Simulation summary

| Crystal | Space group | System | Theory | Remark | Result |
|---|---|---|---|---|---|
| Zn₃S₂Se | P3m1, #156 | As_{Se} center, substituted fraction x = 1/4 | r²SCAN | - | lattice constant a 3.853 Å; lattice constant c 9.582 Å; mean distance from the doped site to its 4 nearest neighbours 2.394 Å; change in volume per atom -0.209 % |
| NaHg₂GaO₄ | I4̄2m, #121 | - | TASK | - | hole mass (harmonic mean over directions) 0.702 m_e |
| HfTiVSi₂Ge | Pmmn, #59 | - | TM | - | formation energy -0.51 eV/atom |
| Ba6NO3F2 | C2/m | La substituting for Ba (site 2 of 2), 1 in 18 | HSE | - | density of states within about 0.4 eV of the Fermi level 0.213 states/eV per atom |
| ScPd₅Ag₂ | I4/mmm, #139 | (100) slab, 9.9-Å-thick slab | WC | doubtful: it includes the strain energy of another functional's geometry | surface energy 1.71 J/m2 |
| CrWN₂ | R3m, #160 | (112̄0) slab, 7.1-Å-thick slab | HISS | not the ground state | calculated band gap 0.00 eV |
| Sc₄PdIn₃ | P4/mmm, #123 | (110) slab, 11.6-Å-thick slab | HSEsol | - | work function 3.85 eV |
| Mg₂RhAu₄ | I4/mmm, #139 | neutral V_{Rh} center, 28 atoms per supercell | GGA-PBEsol | - | density of states within about 0.4 eV of the Fermi level 0.335 states/eV per atom |